Simulation summary

crystal, symmetry, method, result
rhombohedral lutetium oxychloride (LuOCl), #166, "an optimally tuned hybrid (PBE-based, with a spin-orbit correction)", computed difference between the minimum direct gap and the fundamental gap with the optimally tuned hybrid functional 0.22 eV
tetragonal gallium phosphate (GaPO4), #82, "an optimally tuned hybrid (PBE-based, with a spin-orbit correction)", computed difference between the minimum direct gap and the fundamental gap with the optimally tuned hybrid functional 0.23 eV
β-NaFeO2-type magnesium silicon nitride, -, an optimally tuned hybrid (PBE-based), computed difference between the minimum direct gap and the fundamental gap with the optimally tuned hybrid functional 0.46 eV; optimally tuned α_SR 28.7 %; quadratic spread of the Wannier function used to tune the functional 1.31 Å²
rhombohedral calcium nitride (Ca3N2), #167, an optimally tuned hybrid (PBE-based), computed difference between the minimum direct gap and the fundamental gap with the optimally tuned hybrid functional 0.12 eV; optimally tuned α_SR 15.2 %; quadratic spread of the Wannier function used to tune the functional 2.03 Å²
trigonal TlB2F7, #144, "an optimally tuned hybrid (PBE-based, with a spin-orbit correction)", computed difference between the minimum direct gap and the fundamental gap with the optimally tuned hybrid functional 0.10 eV
cubic MgBaTlLiF6, #216, "an optimally tuned hybrid (PBE-based, with a spin-orbit correction)", computed difference between the minimum direct gap and the fundamental gap with the optimally tuned hybrid functional 0.22 eV
tetragonal SrTlF3, #129, "an optimally tuned hybrid (PBE-based, with a spin-orbit correction)", computed difference between the minimum direct gap and the fundamental gap with the optimally tuned hybrid functional 0.33 eV
tetragonal Bi2TlO4I, #123, "an optimally tuned hybrid (PBE-based, with a spin-orbit correction)", computed difference between the minimum direct gap and the fundamental gap with the optimally tuned hybrid functional 0.28 eV
Be3(AsO4)2·2H2O, C2/c, "an optimally tuned hybrid (PBE-based, with a spin-orbit correction)", computed difference between the minimum direct gap and the fundamental gap with the optimally tuned hybrid functional 0.00 eV
cubic cesium perchlorate, -, "an optimally tuned hybrid (PBE-based, with a spin-orbit correction)", computed difference between the minimum direct gap and the fundamental gap with the optimally tuned hybrid functional 0.00 eV
orthorhombic silver sulfide (Ag2S), #63, "an optimally tuned hybrid (PBE-based, with a spin-orbit correction)", computed difference between the minimum direct gap and the fundamental gap with the optimally tuned hybrid functional 0.38 eV
hexagonal gallium selenide (GaSe), #187, "an optimally tuned hybrid (PBE-based, with a spin-orbit correction)", computed difference between the minimum direct gap and the fundamental gap with the optimally tuned hybrid functional 0.00 eV
monoclinic MgS2O6, #14, an optimally tuned hybrid (PBE-based), computed difference between the minimum direct gap and the fundamental gap with the optimally tuned hybrid functional 0.03 eV; optimally tuned α_SR 35.7 %; quadratic spread of the Wannier function used to tune the functional 1.56 Å²
tetragonal aluminum phosphate (AlPO4), #82, an optimally tuned hybrid (PBE-based), computed difference between the minimum direct gap and the fundamental gap with the optimally tuned hybrid functional 0.00 eV; optimally tuned α_SR 44.0 %; quadratic spread of the Wannier function used to tune the functional 3.00 Å²
wurtzite-derived beryllium silicon nitride, -, an optimally tuned hybrid (PBE-based), computed difference between the minimum direct gap and the fundamental gap with the optimally tuned hybrid functional 0.17 eV; optimally tuned α_SR 29.9 %; quadratic spread of the Wannier function used to tune the functional 1.20 Å²
MgIn2S4, I-4, "an optimally tuned hybrid (PBE-based, with a spin-orbit correction)", computed difference between the minimum direct gap and the fundamental gap with the optimally tuned hybrid functional 0.00 eV
orthorhombic KB2F7, #29, an optimally tuned hybrid (PBE-based), computed difference between the minimum direct gap and the fundamental gap with the optimally tuned hybrid functional 0.00 eV; optimally tuned α_SR 50.3 %; quadratic spread of the Wannier function used to tune the functional 1.46 Å²
monoclinic magnesium nickel hydride (Mg2NiH4), #15, an optimally tuned hybrid (PBE-based), computed difference between the minimum direct gap and the fundamental gap with the optimally tuned hybrid functional 0.09 eV; optimally tuned α_SR 12.6 %; quadratic spread of the Wannier function used to tune the functional 2.66 Å²
CaZn(CO3)2, R-3, "an optimally tuned hybrid (PBE-based, with a spin-orbit correction)", computed difference between the minimum direct gap and the fundamental gap with the optimally tuned hybrid functional 0.93 eV
tetragonal lithium beryllium phosphate (LiBePO4), #82, an optimally tuned hybrid (PBE-based), computed difference between the minimum direct gap and the fundamental gap with the optimally tuned hybrid functional 0.54 eV; optimally tuned α_SR 37.5 %; quadratic spread of the Wannier function used to tune the functional 1.70 Å²
Nowotny–Juza MgLiAs, -, "an optimally tuned hybrid (PBE-based, with a spin-orbit correction)", computed difference between the minimum direct gap and the fundamental gap with the optimally tuned hybrid functional 0.63 eV
orthorhombic Au2LiCl3, #20, "an optimally tuned hybrid (PBE-based, with a spin-orbit correction)", computed difference between the minimum direct gap and the fundamental gap with the optimally tuned hybrid functional 0.00 eV
ScHfTi2N5, Cm, "an optimally tuned hybrid (PBE-based, with a spin-orbit correction)", computed difference between the minimum direct gap and the fundamental gap with the optimally tuned hybrid functional 0.29 eV
alpha-cesium lead iodide, #221, "an optimally tuned hybrid (PBE-based, with a spin-orbit correction)", computed difference between the minimum direct gap and the fundamental gap with the optimally tuned hybrid functional 0.00 eV